Relaxed structures from a DFT study of In on Si's site near the interface of amorphous SiO2 on amorphous InGaZnO4 (model 2)

They can include metastable forms and reference structures, such as a clean host or a free molecule. Learned potentials proposed many of the starting structures, and made any amorphous part.

A periodic cell (Ga20In21O150Si34Zn20, net moment 1 μB), relaxed in r2SCAN:
245
Lattice="11 0 0 0 11 0 0 0 26.7144" pbc="T T T"
O 4.758 3.146 0.006
In 8.392 5.712 0.059
In 0.008 9.027 0.094
Zn 9.023 1.149 0.247
O 6.983 1.41 0.201
O 3.555 9.053 0.173
Zn 10.745 3.493 0.626
O 7.243 3.912 0.553
O 6.723 6.858 0.737
O 6.838 9.442 0.911
Zn 5.899 0.102 0.991
O 9.748 10.55 1.031
Ga 2.559 10.515 1.133
Zn 2.678 7.571 1.26
O 9.765 7.837 1.35
Zn 2.366 2.539 1.745
O 3.965 6.233 1.687
O 4.239 0.045 1.824
O 9.546 2.401 1.793
O 1.453 9.175 1.833
O 1.028 4.066 2.031
O 9.082 5.321 2.079
O 1.64 0.841 2.198
Zn 10.719 6.533 2.348
In 8.504 9.227 2.3
Zn 10.586 0.742 2.456
In 7.903 3.424 2.598
In 5.73 6.645 2.581
O 1.493 6.831 2.948
O 3.527 3.318 3.002
In 2.837 5.242 3.184
O 6.613 2.013 3.414
O 7.47 7.635 3.451
Ga 4.566 10.256 3.493
O 6.757 5.063 3.636
O 8.948 10.852 3.558
Ga 1.612 8.585 3.653
O 3.521 8.757 3.715
In 0.07 3.613 3.814
Ga 8.496 5.981 3.821
O 6.377 10.189 3.752
Zn 4.819 2.391 4.04
Zn 1.918 0.848 4.308
O 0.146 1.637 4.263
O 9.145 4.058 4.399
O 4.434 6.251 4.409
O 10.071 6.724 4.419
O 3.869 0.62 4.524
Ga 7.347 0.665 4.467
O 0.882 10.016 4.63
O 1.54 4.658 5.077
Zn 6.889 8.663 5.114
Zn 10.078 0.063 5.163
Ga 5.73 5.145 5.319
Ga 3.714 7.712 5.446
O 1.789 7.789 5.545
O 4.576 3.639 5.625
O 8.651 1.325 5.691
O 5.032 9.017 5.942
O 8.351 9.563 6.029
Ga 2.76 3.637 6.128
In 0.233 6.344 6.131
O 6.632 6.738 6.107
O 6.196 0.971 6.235
O 2.326 1.828 6.253
In 9.028 3.27 6.418
O 7.044 4.233 6.387
In 4.327 0.058 6.534
Ga 1.093 9.487 6.475
O 10.984 10.996 6.921
O 3.962 6.673 7.021
O 9.539 5.318 7.107
Zn 7.851 0.428 7.33
Zn 6.115 2.727 7.253
Ga 7.731 5.813 7.305
O 2.692 9.905 7.263
Ga 0.874 1.519 7.412
O 10.864 3.047 7.432
O 10.862 8.331 7.418
Zn 5.552 7.742 7.482
Ga 9.045 8.855 7.543
O 2.787 4.131 7.887
O 7.984 2.318 8.138
O 1.034 6.105 8.183
O 8.201 7.419 8.308
Ga 2.937 5.98 8.358
O 4.402 0.677 8.583
Zn 10.977 4.525 8.714
O 8.362 10.148 8.731
Zn 3.343 2.528 8.848
O 5.374 3.117 8.994
O 7.158 5.276 9.036
O 5.399 8.803 8.989
O 1.664 1.49 9.078
Ga 0.63 7.855 9.228
In 3.519 9.746 9.19
O 2.543 7.766 9.506
Ga 8.561 2.732 9.832
O 4.107 5.76 9.818
Ga 8.671 6.226 9.817
Ga 5.635 4.709 9.925
O 0.491 9.649 9.929
Zn 9.798 10.619 10.003
O 9.956 1.557 10.093
O 9.442 4.425 10.167
O 10.284 7.131 10.241
In 6.993 9.002 10.268
In 5.264 1.393 10.461
Ga 0.672 2.052 10.505
O 3.665 2.699 10.815
O 0.997 3.878 10.822
O 7.33 2.19 11.112
Ga 3.618 7.098 11.124
O 7.779 7.183 11.105
O 3.453 10.613 11.065
O 6.069 10.661 11.23
O 8.686 9.822 11.466
Ga 2.707 3.97 11.647
O 5.908 4.795 11.741
In 1.497 10.187 11.68
O 5.186 7.907 11.839
Zn 10.493 4.665 11.957
O 0.898 1.193 12.09
O 2.569 8.275 12.214
O 2.926 5.717 12.257
In 9.528 8.044 12.305
In 7.524 0.356 12.504
Zn 6.926 3.442 12.683
O 10.706 6.361 12.78
In 6.598 6.498 12.785
In 4.25 9.603 12.816
Zn 1.41 7.036 13.142
O 0.209 9.219 13.154
O 6.071 1.907 13.415
O 2.605 3.425 13.4
O 8.026 4.747 13.616
O 10.319 3.558 13.698
O 8.008 7.689 13.694
O 2.402 10.474 13.76
O 8.87 0.721 13.918
In 0.938 2.18 13.921
O 5.612 10.519 14.04
In 3.397 5.08 14.332
O 5.169 6.262 14.424
Si 1.029 9.924 14.403
Si 5.543 1.013 14.67
Si 9.129 4.169 14.68
O 0.223 0.287 14.9
O 1.971 6.449 15.06
Si 9.585 0.019 15.163
O 4.075 1.471 15.182
O 9.53 9.457 15.341
O 3.752 8.258 15.433
O 8.349 3.064 15.584
O 1.219 8.912 15.633
O 1.681 2.667 15.742
Si 5.071 7.327 15.708
In 8.187 8.037 15.696
O 9.747 5.211 15.793
O 6.555 1.141 15.926
Si 2.297 7.773 15.977
O 6.231 8.324 15.98
Si 3.189 2.412 16.141
O 4.024 3.906 16.166
O 9.142 0.763 16.528
Si 7.91 1.805 16.501
O 4.681 6.297 16.916
Si 9.438 5.69 17.348
O 8.404 6.891 17.305
Si 4.785 4.769 17.387
O 3.174 1.854 17.641
O 6.306 4.342 17.594
O 2.326 7.623 17.569
O 7.634 2.191 18.045
O 8.853 4.471 18.241
O 10.749 6.176 18.196
O 0.763 0.751 18.407
Si 7.477 3.712 18.545
O 3.978 4.521 18.747
Si 2.046 1.727 18.782
Si 2.58 7.886 19.141
O 1.446 3.152 19.257
O 9.887 9.74 19.271
O 3.049 9.396 19.476
Si 10.88 0.014 19.564
O 3.727 6.927 19.712
Si 10.942 6.519 19.774
O 1.231 7.481 19.918
O 2.919 1.034 19.963
O 7.137 3.766 20.112
Si 3.889 5.388 20.124
O 9.96 1.102 20.366
O 9.755 7.395 20.476
Si 2.594 10.554 20.52
O 0.152 5.1 20.559
Si 9.329 8.95 20.622
O 0.995 10.459 20.616
Si 1.303 3.96 20.655
O 2.686 4.746 20.978
O 5.242 5.362 20.957
O 7.738 9.014 20.998
Si 6.458 4.431 21.415
Si 9.442 0.558 21.813
O 1.074 2.834 21.802
O 7.821 0.508 21.939
O 9.865 9.946 21.855
O 3.22 10.448 21.98
O 7.463 5.377 22.216
Si 7.279 9.982 22.247
O 5.842 3.237 22.309
O 5.686 9.867 22.343
O 10.1 1.497 22.95
Si 4.417 10.579 23.03
Si 0.526 2.24 23.191
O 4.861 1.077 23.421
O 9.688 4.936 23.415
O 8.868 7.349 23.383
Si 8.322 5.816 23.504
Si 5.29 2.603 23.659
O 7.869 9.674 23.738
O 1.424 1.182 24.058
O 3.94 3.34 24.236
O 0.547 3.451 24.253
O 0.981 5.989 24.315
Si 8.905 8.612 24.396
O 3.897 9.876 24.38
Si 10.834 4.86 24.518
O 6.446 2.773 24.796
O 7.579 5.562 24.89
O 3.254 7.317 24.864
O 10.329 9.144 24.87
Si 2.079 6.358 25.442
Si 4.028 8.643 25.401
O 5.614 8.318 25.47
Si 1.214 1.246 25.678
Si 3.461 3.502 25.766
O 8.197 8.103 25.803
O 2.757 4.938 25.98
O 10.262 4.881 26.061
O 10.789 1.809 26.206
O 2.378 2.34 26.301
O 1.537 10.791 26.301
Si 6.36 2.863 26.412
O 1.313 7.142 26.631
Si 6.775 8.211 26.555

A periodic cell (Ga20In21O150Si34Zn20, charge -1), relaxed in r2SCAN:
245
Lattice="11 0 0 0 11 0 0 0 26.7144" pbc="T T T"
O 6.986 1.405 0.147
In 8.375 5.722 0.052
In 0.018 9.034 0.106
Zn 9.03 1.15 0.243
O 3.556 9.069 0.159
O 7.258 3.903 0.515
Zn 10.727 3.507 0.632
O 6.712 6.869 0.741
O 6.843 9.457 0.908
Zn 5.918 0.132 1.019
O 9.762 10.553 1.013
Ga 2.565 10.533 1.135
Zn 2.686 7.582 1.259
O 9.771 7.842 1.356
Zn 2.347 2.562 1.748
O 3.97 6.25 1.699
O 4.246 0.047 1.825
O 9.527 2.405 1.784
O 1.466 9.183 1.828
O 1.005 4.081 2.035
O 9.059 5.329 2.076
O 1.636 0.856 2.183
In 8.512 9.24 2.303
Zn 10.713 6.532 2.359
Zn 10.564 0.742 2.469
In 7.891 3.436 2.594
In 5.729 6.667 2.604
O 1.495 6.841 2.943
O 3.546 3.347 2.956
In 2.844 5.258 3.204
O 6.596 2.009 3.376
O 7.471 7.646 3.462
Ga 4.56 10.266 3.504
O 8.926 10.849 3.555
O 6.748 5.072 3.651
Ga 1.614 8.591 3.657
O 3.521 8.763 3.719
In 0.06 3.626 3.829
Ga 8.489 5.985 3.833
O 6.367 10.2 3.76
Zn 4.809 2.405 4.029
Zn 1.904 0.84 4.3
O 0.143 1.648 4.254
O 9.131 4.075 4.403
O 4.439 6.275 4.425
O 10.075 6.721 4.415
O 3.854 0.639 4.515
Ga 7.347 0.684 4.464
O 0.901 10.023 4.626
O 1.541 4.662 5.072
Zn 6.889 8.689 5.129
Zn 10.055 0.097 5.177
Ga 5.726 5.162 5.346
Ga 3.704 7.733 5.463
O 4.554 3.661 5.592
O 1.774 7.787 5.552
O 8.622 1.375 5.678
O 5.022 9.032 5.951
Ga 2.753 3.636 6.129
In 0.215 6.357 6.148
O 6.649 6.762 6.134
O 8.333 9.568 6.079
O 6.17 0.978 6.239
O 2.322 1.826 6.266
In 9.013 3.292 6.436
O 7.016 4.261 6.435
In 4.3 0.078 6.535
Ga 1.075 9.504 6.478
O 10.976 0 6.936
O 3.965 6.689 7.028
O 9.517 5.351 7.119
Zn 7.852 0.445 7.328
Zn 6.125 2.709 7.276
O 2.684 9.886 7.267
Ga 0.855 1.529 7.414
O 10.871 3.078 7.429
Ga 7.718 5.838 7.364
O 10.842 8.349 7.447
Zn 5.559 7.763 7.49
Ga 9.014 8.873 7.606
O 2.777 4.136 7.882
O 8.013 2.338 8.142
O 1.032 6.117 8.187
Ga 2.932 5.976 8.348
O 8.172 7.447 8.415
O 4.375 0.654 8.586
Zn 3.308 2.517 8.844
Zn 10.99 4.526 8.756
O 8.352 10.184 8.769
O 5.354 3.077 8.992
O 5.432 8.81 9.003
O 1.621 1.456 9.087
O 7.12 5.327 9.095
Ga 0.624 7.858 9.223
In 3.548 9.731 9.19
O 2.53 7.795 9.518
Ga 8.529 2.761 9.841
O 4.101 5.776 9.796
Ga 5.583 4.658 9.9
Ga 8.626 6.233 9.913
Zn 9.782 10.646 10.011
O 9.907 1.572 10.149
O 0.426 9.596 10.072
O 9.407 4.452 10.186
O 10.289 7.103 10.234
In 6.936 8.952 10.39
In 5.188 1.356 10.481
Ga 0.636 2.048 10.501
O 3.604 2.684 10.819
O 0.94 3.888 10.758
O 7.29 2.219 11.107
Ga 3.604 7.096 11.12
O 3.556 10.595 11.086
O 6.113 10.684 11.289
O 7.88 7.178 11.364
O 8.688 9.801 11.511
Ga 2.647 3.967 11.615
O 5.86 4.746 11.699
In 1.605 10.212 11.692
O 5.23 7.906 11.769
Zn 10.51 4.788 11.934
O 0.893 1.171 12.073
O 2.802 5.726 12.174
In 9.741 8.127 12.164
O 2.64 8.292 12.249
In 7.59 0.467 12.46
Zn 6.891 3.456 12.681
In 6.495 6.403 12.83
O 10.649 6.44 12.882
In 4.328 9.529 12.938
Zn 1.412 7.069 13.18
O 0.357 9.18 13.215
O 2.461 3.428 13.364
O 6.121 1.903 13.468
O 8.016 4.809 13.548
O 9.118 0.994 13.655
O 10.354 3.692 13.661
O 2.499 10.547 13.757
In 0.825 2.183 13.878
O 5.699 10.514 14.146
In 3.288 5.035 14.309
O 5.029 6.012 14.296
Si 1.179 9.931 14.43
O 6.785 7.555 14.54
Si 9.133 4.264 14.615
Si 5.58 1.026 14.729
O 9.045 9.532 14.675
Si 9.551 0.035 14.865
O 0.205 0.168 14.901
O 1.997 6.506 15.072
O 4.09 1.444 15.202
O 3.995 8.162 15.153
O 8.425 3.052 15.441
Si 5.425 7.285 15.556
O 1.603 2.466 15.717
O 1.487 8.985 15.687
O 9.654 5.299 15.757
Si 2.582 7.802 15.887
O 6.564 1.254 16.008
In 7.813 8.67 16.034
Si 3.124 2.345 16.122
O 3.846 3.87 16.133
O 9.06 0.616 16.306
Si 8.01 1.852 16.426
O 5.096 6.097 16.715
O 5.969 8.388 16.7
O 9.012 7.495 17.123
Si 9.359 5.961 17.233
Si 4.706 4.689 17.308
O 2.768 7.615 17.472
O 3.149 1.853 17.649
O 5.949 3.795 17.785
O 8.057 2.372 17.954
O 8.208 5.057 17.958
O 10.624 5.891 18.268
O 0.753 0.776 18.422
Si 7.417 3.768 18.479
O 3.723 4.807 18.577
Si 2.037 1.748 18.8
Si 2.695 7.923 19.053
O 1.453 3.174 19.289
O 9.873 9.776 19.282
O 3.085 9.453 19.401
Si 10.897 0.02 19.58
O 1.218 7.535 19.567
Si 10.985 6.506 19.718
O 3.701 7.021 19.926
O 2.905 1.06 19.99
O 7.363 3.719 20.099
Si 3.912 5.437 20.056
O 10.007 1.116 20.4
O 9.847 7.413 20.475
Si 2.618 10.554 20.493
O 0.338 5.201 20.641
O 5.385 5.282 20.637
Si 9.374 8.952 20.634
O 1.02 10.421 20.597
Si 1.408 3.985 20.693
O 2.85 4.667 21.002
O 7.784 8.995 21.02
Si 6.542 4.409 21.314
Si 9.474 0.562 21.834
O 1.116 2.863 21.831
O 7.851 0.503 21.943
O 9.902 9.952 21.871
O 3.254 10.406 21.947
O 5.841 3.283 22.244
O 7.448 5.399 22.189
O 5.722 9.863 22.345
Si 7.315 9.975 22.256
O 10.12 1.514 22.967
Si 4.442 10.587 23.001
Si 0.545 2.264 23.205
O 4.869 1.106 23.329
O 9.675 4.935 23.411
O 8.861 7.347 23.38
Si 8.306 5.816 23.489
Si 5.298 2.629 23.594
O 7.898 9.682 23.751
O 1.443 1.204 24.064
O 3.949 3.349 24.197
O 0.548 3.475 24.265
O 0.97 6.01 24.308
Si 8.917 8.599 24.407
O 3.931 9.915 24.373
Si 10.824 4.88 24.517
O 6.455 2.777 24.738
O 3.244 7.357 24.832
O 7.56 5.564 24.873
O 10.348 9.109 24.875
Si 2.085 6.381 25.422
Si 4.033 8.671 25.387
O 5.616 8.325 25.466
Si 1.228 1.267 25.684
Si 3.477 3.518 25.732
O 8.195 8.094 25.807
O 2.786 4.963 25.936
O 10.25 4.902 26.057
O 10.801 1.827 26.207
O 2.391 2.369 26.288
O 1.554 10.809 26.294
Si 6.376 2.863 26.36
O 1.329 7.149 26.624
Si 6.77 8.222 26.561
O 4.779 3.159 26.672

A periodic cell (Ga20In21O150Si34Zn20, charge -1), relaxed in r2SCAN:
245
Lattice="11 0 0 0 11 0 0 0 26.7144" pbc="T T T"
O 4.768 3.148 0.004
In 8.408 5.745 0.09
In 0.011 9.022 0.088
O 6.992 1.419 0.2
O 3.548 9.049 0.174
Zn 9.03 1.14 0.256
Zn 10.738 3.491 0.642
O 7.248 3.929 0.555
O 6.721 6.882 0.742
O 6.84 9.467 0.914
O 9.764 10.534 1.007
Zn 5.925 0.145 1.072
Ga 2.555 10.514 1.139
Zn 2.676 7.568 1.272
O 9.752 7.807 1.319
O 3.967 6.233 1.69
O 4.233 0.041 1.832
O 9.534 2.396 1.792
Zn 2.353 2.534 1.772
O 1.448 9.169 1.832
O 1.019 4.061 2.043
O 9.082 5.318 2.094
O 1.627 0.835 2.188
In 8.515 9.225 2.292
Zn 10.714 6.54 2.366
Zn 10.569 0.727 2.471
In 7.898 3.425 2.607
In 5.727 6.654 2.593
O 1.494 6.829 2.947
O 3.555 3.33 2.967
In 2.843 5.241 3.198
O 6.595 1.995 3.374
O 7.472 7.637 3.451
Ga 4.553 10.257 3.511
O 8.932 10.839 3.539
O 6.749 5.064 3.641
Ga 1.618 8.584 3.662
O 3.524 8.748 3.707
O 6.363 10.197 3.748
In 0.064 3.619 3.835
Ga 8.49 5.979 3.838
Zn 4.813 2.391 4.047
Zn 1.905 0.838 4.319
O 0.145 1.641 4.257
O 9.136 4.071 4.405
O 4.431 6.259 4.413
O 10.07 6.731 4.418
O 3.853 0.629 4.525
Ga 7.355 0.668 4.453
O 0.904 10.018 4.628
O 1.542 4.657 5.077
Zn 6.883 8.678 5.112
Zn 10.061 0.087 5.171
Ga 5.718 5.145 5.33
Ga 3.712 7.717 5.459
O 1.789 7.784 5.546
O 4.552 3.651 5.602
O 8.625 1.363 5.664
O 5.026 9.026 5.941
O 8.334 9.582 6.034
Ga 2.751 3.634 6.145
In 0.228 6.356 6.14
O 6.63 6.743 6.099
O 6.172 0.984 6.242
O 2.323 1.823 6.273
In 9.02 3.269 6.431
O 7.025 4.236 6.4
In 4.31 0.08 6.546
Ga 1.085 9.503 6.478
O 10.981 10.996 6.937
O 3.969 6.677 7.029
O 9.53 5.327 7.102
Zn 7.849 0.442 7.31
Zn 6.132 2.719 7.295
Ga 7.72 5.818 7.307
O 2.692 9.893 7.264
Ga 0.865 1.518 7.434
O 10.878 3.063 7.418
O 10.854 8.333 7.41
Zn 5.559 7.756 7.484
Ga 9.039 8.868 7.54
O 2.791 4.143 7.895
O 8.019 2.318 8.147
O 1.032 6.111 8.185
O 8.186 7.433 8.297
Ga 2.939 5.986 8.367
O 4.388 0.674 8.596
Zn 10.966 4.533 8.711
O 8.363 10.162 8.729
Zn 3.324 2.54 8.873
O 5.387 3.113 9.023
O 7.155 5.291 9.042
O 5.398 8.803 8.999
O 1.643 1.489 9.1
Ga 0.623 7.86 9.228
In 3.518 9.751 9.196
O 2.538 7.767 9.513
Ga 8.567 2.743 9.84
O 4.11 5.77 9.827
Ga 8.668 6.243 9.81
Ga 5.632 4.707 9.93
O 0.494 9.653 9.93
Zn 9.806 10.63 9.992
O 9.954 1.565 10.128
O 9.446 4.44 10.163
O 10.277 7.141 10.232
In 7.004 9.027 10.259
In 5.256 1.413 10.46
Ga 0.67 2.062 10.532
O 3.644 2.685 10.848
O 0.994 3.886 10.855
O 7.346 2.207 11.135
Ga 3.604 7.104 11.132
O 7.77 7.198 11.1
O 3.445 10.606 11.076
O 6.073 10.682 11.232
O 8.697 9.83 11.462
Ga 2.707 3.96 11.676
In 1.489 10.191 11.687
O 5.906 4.806 11.751
O 5.168 7.912 11.854
Zn 10.504 4.72 11.959
O 0.898 1.198 12.116
O 2.55 8.274 12.229
O 2.926 5.718 12.267
In 9.534 8.033 12.296
In 7.547 0.376 12.487
Zn 6.924 3.455 12.693
In 6.59 6.517 12.78
In 4.241 9.61 12.819
O 10.664 6.367 12.863
Zn 1.381 7.03 13.135
O 0.189 9.25 13.167
O 6.09 1.908 13.434
O 2.591 3.446 13.441
O 8.008 4.77 13.641
O 10.298 3.553 13.706
O 7.979 7.742 13.682
O 2.401 10.481 13.775
In 0.924 2.196 13.94
O 8.849 0.695 13.954
O 5.596 10.516 14.057
In 3.399 5.109 14.334
O 5.176 6.279 14.446
Si 1.025 9.936 14.41
Si 5.549 1.01 14.677
Si 9.122 4.178 14.685
O 0.219 0.294 14.922
O 1.974 6.455 15.084
Si 9.585 0.016 15.196
O 4.082 1.484 15.189
O 9.539 9.46 15.42
O 3.755 8.272 15.455
O 8.331 3.078 15.594
O 1.219 8.922 15.641
Si 5.071 7.34 15.73
In 8.18 8.036 15.682
O 1.671 2.644 15.773
O 9.751 5.204 15.81
O 6.553 1.136 15.945
Si 2.295 7.784 15.985
O 6.232 8.326 16.031
Si 3.189 2.417 16.145
O 4.015 3.917 16.178
Si 7.905 1.814 16.507
O 9.149 0.788 16.551
O 4.667 6.307 16.935
O 8.413 6.904 17.305
Si 4.776 4.777 17.393
Si 9.438 5.697 17.353
O 6.301 4.359 17.602
O 2.32 7.641 17.582
O 3.193 1.866 17.652
O 7.625 2.206 18.053
O 10.752 6.179 18.204
O 8.848 4.488 18.259
O 0.774 0.758 18.409
Si 7.471 3.726 18.55
Si 2.057 1.737 18.781
O 3.981 4.526 18.763
Si 2.579 7.894 19.149
O 1.449 3.159 19.261
O 9.895 9.747 19.27
O 3.052 9.402 19.491
Si 10.886 0.023 19.562
O 3.725 6.933 19.725
Si 10.943 6.524 19.78
O 1.231 7.486 19.931
O 2.923 1.044 19.968
O 7.129 3.78 20.118
Si 3.888 5.395 20.135
O 9.964 1.111 20.361
O 9.756 7.403 20.48
Si 2.596 10.566 20.527
O 0.151 5.105 20.566
Si 9.331 8.959 20.62
O 0.997 10.471 20.621
Si 1.302 3.964 20.66
O 2.683 4.752 20.987
O 5.235 5.37 20.98
O 7.74 9.026 20.992
Si 6.452 4.432 21.427
Si 9.442 0.568 21.807
O 1.071 2.836 21.803
O 7.82 0.52 21.925
O 9.865 9.957 21.851
O 3.224 10.463 21.986
O 7.455 5.369 22.241
Si 7.282 9.994 22.243
O 5.836 3.23 22.309
O 5.688 9.874 22.342
O 10.096 1.505 22.946
Si 4.42 10.583 23.039
Si 0.523 2.244 23.195
O 4.87 1.077 23.438
O 9.691 4.957 23.424
O 8.841 7.363 23.376
Si 8.318 5.825 23.522
Si 5.295 2.606 23.669
O 7.879 9.698 23.73
O 1.421 1.187 24.058
O 3.945 3.342 24.24
O 0.54 3.458 24.251
O 0.99 5.988 24.316
Si 8.902 8.623 24.395
O 3.891 9.871 24.378
Si 10.835 4.868 24.529
O 6.457 2.786 24.797
O 7.593 5.578 24.916
O 3.263 7.313 24.861
O 10.339 9.126 24.854
Si 2.087 6.358 25.445
Si 4.027 8.644 25.407
O 5.615 8.331 25.47
Si 1.219 1.248 25.683
Si 3.467 3.501 25.774
O 8.189 8.134 25.8
O 2.764 4.938 25.981
O 10.267 4.886 26.069
O 10.794 1.815 26.205
O 2.384 2.34 26.298
O 1.547 10.79 26.292
Si 6.373 2.874 26.417
O 1.32 7.143 26.628
Si 6.771 8.236 26.563

A periodic cell (Ga20In21O150Si34Zn20, charge -1), relaxed in HSE06:
245
Lattice="11 0 0 0 11 0 0 0 26.7144" pbc="T T T"
In 8.353 5.647 0.036
In 0.018 9.03 0.092
O 3.562 9.061 0.141
Zn 9.016 1.126 0.218
O 6.955 1.369 0.164
O 7.227 3.869 0.536
Zn 10.718 3.486 0.637
O 6.734 6.835 0.725
O 6.857 9.412 0.907
Zn 5.894 0.058 0.988
O 9.767 10.542 0.989
Ga 2.558 10.532 1.13
Zn 2.699 7.582 1.25
O 9.807 7.86 1.368
O 9.493 2.38 1.744
O 3.994 6.26 1.708
O 4.238 0.022 1.826
Zn 2.334 2.569 1.765
O 1.478 9.177 1.819
O 0.979 4.069 2.047
O 9.06 5.319 2.044
O 1.641 0.855 2.175
Zn 10.739 6.518 2.333
In 8.538 9.232 2.284
Zn 10.564 0.752 2.443
In 7.906 3.417 2.602
In 5.755 6.654 2.588
O 1.519 6.838 2.937
O 3.529 3.358 2.977
In 2.873 5.276 3.21
O 6.603 2.026 3.404
O 7.482 7.641 3.439
Ga 4.555 10.276 3.516
O 8.929 10.839 3.526
O 6.765 5.074 3.634
Ga 1.636 8.593 3.649
O 3.533 8.767 3.723
Ga 8.506 5.981 3.792
O 6.359 10.207 3.761
In 0.096 3.638 3.867
Zn 4.804 2.409 4.043
O 0.143 1.656 4.223
Zn 1.903 0.843 4.313
Ga 7.36 0.672 4.436
O 9.15 4.059 4.369
O 4.449 6.279 4.413
O 10.091 6.69 4.389
O 3.859 0.638 4.539
O 0.918 10.021 4.619
O 1.555 4.68 5.078
Zn 6.889 8.684 5.11
Zn 10.07 0.102 5.154
Ga 5.735 5.159 5.322
Ga 3.718 7.731 5.459
O 1.793 7.799 5.536
O 4.558 3.683 5.592
O 8.619 1.362 5.652
O 5.033 9.031 5.95
O 8.342 9.582 6.034
Ga 2.765 3.66 6.146
In 0.238 6.385 6.121
O 6.625 6.741 6.109
O 6.169 0.988 6.266
O 2.309 1.862 6.254
In 9.002 3.269 6.395
O 7.038 4.242 6.394
Ga 1.103 9.522 6.472
In 4.328 0.073 6.556
O 0.005 0.016 6.914
O 3.948 6.703 7.033
O 9.533 5.335 7.06
Zn 7.855 0.444 7.302
Zn 6.145 2.729 7.299
Ga 7.729 5.823 7.301
O 2.706 9.903 7.273
Ga 0.865 1.547 7.418
O 10.851 3.07 7.373
O 10.868 8.354 7.401
Zn 5.546 7.754 7.491
Ga 9.052 8.872 7.532
O 2.805 4.164 7.892
O 8.032 2.327 8.141
O 1.02 6.122 8.162
O 8.208 7.431 8.276
Ga 2.927 6.003 8.371
O 4.375 0.682 8.604
Zn 10.886 4.572 8.626
O 8.376 10.159 8.723
Zn 3.31 2.562 8.891
O 5.394 3.133 9.024
O 7.145 5.321 9.034
O 5.408 8.813 9.005
O 1.619 1.539 9.091
Ga 0.615 7.871 9.226
In 3.532 9.747 9.204
O 2.523 7.766 9.517
Ga 8.572 2.752 9.833
O 4.108 5.789 9.827
Ga 8.651 6.271 9.81
Ga 5.629 4.729 9.928
O 0.488 9.658 9.938
Zn 9.803 10.635 10.004
O 9.947 1.571 10.148
O 9.445 4.455 10.132
O 10.258 7.163 10.22
In 7.017 9.068 10.239
In 5.279 1.44 10.431
Ga 0.662 2.057 10.55
O 3.671 2.693 10.858
O 0.994 3.853 10.933
O 7.351 2.227 11.13
O 7.745 7.235 11.087
O 3.428 10.554 11.087
Ga 3.58 7.089 11.15
O 6.092 10.72 11.188
O 8.685 9.836 11.469
Ga 2.705 3.925 11.717
O 5.931 4.827 11.743
In 1.476 10.165 11.695
O 5.126 7.906 11.887
Zn 10.498 4.705 11.968
O 0.911 1.175 12.122
O 2.516 8.246 12.238
O 2.93 5.689 12.283
In 9.51 8.035 12.298
In 7.539 0.394 12.474
Zn 6.917 3.463 12.701
O 10.639 6.37 12.835
In 6.566 6.541 12.769
In 4.198 9.588 12.84
Zn 1.358 7.002 13.152
O 0.17 9.235 13.167
O 6.106 1.897 13.443
O 2.608 3.428 13.481
O 10.306 3.518 13.716
O 8.023 4.738 13.66
O 7.974 7.708 13.685
O 2.381 10.451 13.784
In 0.93 2.174 13.944
O 8.818 0.642 13.964
O 5.569 10.512 14.03
In 3.401 5.102 14.346
Si 1.002 9.912 14.413
O 5.172 6.263 14.454
Si 5.552 0.993 14.672
Si 9.128 4.137 14.694
O 0.199 0.27 14.917
O 1.976 6.439 15.084
O 4.096 1.478 15.193
Si 9.572 10.982 15.198
O 9.539 9.427 15.424
O 3.752 8.25 15.462
O 8.339 3.034 15.598
O 1.213 8.896 15.638
Si 5.067 7.319 15.736
In 8.169 8.024 15.68
O 1.671 2.585 15.779
O 9.77 5.148 15.82
O 6.553 1.095 15.941
Si 2.292 7.766 15.984
O 6.227 8.306 16.033
Si 3.19 2.396 16.147
O 3.993 3.907 16.186
Si 7.901 1.775 16.506
O 9.137 0.744 16.556
O 4.672 6.285 16.938
Si 9.437 5.66 17.347
O 8.417 6.864 17.27
Si 4.771 4.756 17.394
O 6.291 4.322 17.585
O 2.318 7.613 17.576
O 3.206 1.853 17.656
O 7.615 2.176 18.047
O 10.739 6.151 18.206
O 8.833 4.462 18.255
O 0.791 0.746 18.415
Si 7.459 3.696 18.535
Si 2.073 1.72 18.785
O 3.991 4.519 18.771
Si 2.58 7.875 19.139
O 1.472 3.141 19.268
O 9.914 9.736 19.265
O 3.048 9.386 19.463
Si 10.902 0.009 19.562
O 3.727 6.927 19.724
Si 10.946 6.505 19.773
O 1.235 7.465 19.916
O 2.94 1.019 19.965
O 7.106 3.757 20.098
Si 3.894 5.392 20.137
O 9.977 1.094 20.354
O 9.77 7.395 20.473
Si 2.609 10.541 20.512
O 0.164 5.091 20.56
Si 9.35 8.949 20.609
O 1.012 10.457 20.618
Si 1.317 3.956 20.659
O 2.692 4.748 20.987
O 5.241 5.373 20.98
O 7.761 9.016 20.979
Si 6.456 4.426 21.407
Si 9.458 0.554 21.798
O 1.083 2.834 21.803
O 9.879 9.946 21.84
O 7.84 0.503 21.924
O 3.248 10.41 21.961
O 7.481 5.359 22.194
Si 7.31 9.976 22.234
O 5.842 3.236 22.301
O 5.719 9.862 22.326
O 10.107 1.497 22.932
Si 4.443 10.564 23.007
Si 0.527 2.242 23.187
O 4.864 1.069 23.381
O 9.695 4.946 23.409
O 8.851 7.342 23.367
Si 8.322 5.809 23.487
Si 5.288 2.591 23.642
O 7.901 9.673 23.722
O 1.422 1.189 24.051
O 3.94 3.321 24.216
O 0.537 3.454 24.241
O 0.988 5.979 24.314
Si 8.915 8.594 24.391
O 3.937 9.863 24.357
Si 10.833 4.862 24.518
O 6.441 2.75 24.778
O 3.263 7.319 24.832
O 7.569 5.547 24.861
O 10.343 9.097 24.865
Si 2.096 6.36 25.425
Si 4.043 8.635 25.384
O 5.624 8.297 25.471
Si 1.216 1.258 25.672
Si 3.464 3.498 25.745
O 8.201 8.088 25.788
O 2.792 4.946 25.949
O 10.248 4.878 26.048
O 10.791 1.815 26.186
O 2.369 2.361 26.282
O 1.555 10.807 26.286
Si 6.347 2.824 26.395
O 1.343 7.141 26.614
Si 6.788 8.188 26.551
O 4.753 3.127 26.693
